compound & method & d_TS(ad–Pd), shortest, lowest-barrier hop [Å] & saddle-point height over the outermost atom of the clean surface, lowest-energy hopping path [Å] & Bader charge at the saddle point for the most favorable hop [e] & magnitude of the adatom's Hirshfeld magnetic moment (spin only) at the easiest hop's transition state [Bohr magnetons] \\
\hline
one adsorbed Ta atom on an Pd(100) substrate & PBEsol & 2.24 & 1.44 & 1.10 & 0.00 \\